Calculated properties

formula	space group	system	measured	method	remark	result
ZnC6	P6/mmm, hexagonal	with the lattice vectors of AgC6	-	DFT-PBEsol	-	average nearest-neighbor distance ⟨dNN⟩ 1.687 Å; average Zn-site bond length (12 nearest neighbors) 3.311 Å
BeS3	P-42_1m, tetragonal	-	-	DFT-PBEsol	-	mass density 2.256 g cm⁻³; average nearest-neighbor distance ⟨dNN⟩ 2.116 Å; unit-cell parameter a 6.071 Å; lattice parameter c 4.201 Å; average Be-site bond length (12 nearest neighbors) 3.212 Å
PtS2	P-3m1, trigonal	-1.6% biaxial strain parallel to (0001)	-	PBE+D3(BJ)	-	min. optical phonon freq. at Γ (imag. as negative) 299.0 1/cm
Ni2InSb	Fm-3m	at 4 GPa	-	DFT-PBEsol	-	cell volume per atom 15 A^3/atom
Heusler LuAu2In	-	-	-	vdW-DF-C09	doubtful: it includes the strain energy of another functional's geometry	ΔHf -0.7 eV/atom
GeSi5	C2/m, monoclinic	-1.5% axial strain in the [001] direction	-	GFN1-xTB (tight binding)	-	cell volume per atom 22 A^3/atom
YTi2NbO8	I-4	-	-	MACE-MPA-0 (machine-learned potential)	-	ΔHf -3.1 eV/atom
ZrTa2C3	P-3m1	-	-	DFT (r2SCAN)	-	DOS within ~0.4 eV of EF 0.266 states/eV per atom
Ga3AlAs4	P-4m2, tetragonal	+2% biaxial strain parallel to (001)	Ga0.75Al0.25As (alloy, F-43m): band gap = 1.81 eV (film, 300 K, direct, reflectivity)	DFT-PBE	-	calculated direct band gap 0.252 eV
In2GaSb3	I-4m2, tetragonal	-	-	PET-OMat-S (machine-learned potential)	without LO-TO splitting	ω_max(Γ) 190 1/cm
hexagonal CdS	-	-	band gap = 2.45 eV (wurtzite)	HSE06@PBE	-	calculated band gap 2.1 eV
cubic BaZrO3	Pm-3m	at 9 GPa	-	DFT-PBE	doubtful	harmonic average of the effective mass of holes over crystal directions 1.179 mₑ